compound & case & method & remark & initial-state energy on the reaction path, measured from the bare neutral site and isolated H2O [eV] & energy at the top of the minimum-energy path relative to the unreacted neutral site and isolated H2O [eV] & relative energy of the final state (zero: separated neutral site and H2O gas molecule) [eV] \\
\hline
O vacancy near the interface of SiO2 on Si0.75Ge0.25(110) at the in-plane lattice constant of Si & 0.1 Å into the Si0.75Ge0.25 from interface 1, total charge 0, reaction: Si-Si + H2O → Si-OH + H-Si & RPBE & one path at one site in one model; an end point may not be fully relaxed; not checked against measurements & 0.53 & 1.95 & 0.19 \\
a regular Si-O bond near the interface of amorphous SiO2 on β-Ga2O3(-201) & 1.7 Å into the amorphous SiO2 from interface 1, total charge 0, reaction: Si-O + H2O → Si-OH + H-O & HSE & one path at one site in one model; the bonds that change differ from those named; not checked against measurements & 0.79 & 0.86 & -0.25 \\
an O vacancy near the interface of SiO2 on the polar faces of Al0.25Ga0.75N & 3.0 Å into the amorphous SiO2 from interface 1, the metal face, (0001), of Al0.25Ga0.75N against SiO2, total charge 0, reaction: Si-Si + H2O → Si-OH + H-Si & RPBE & one path at one site in one model; may include a change elsewhere in the stack; not checked against measurements & -0.59 & 2.47 & -0.07 \\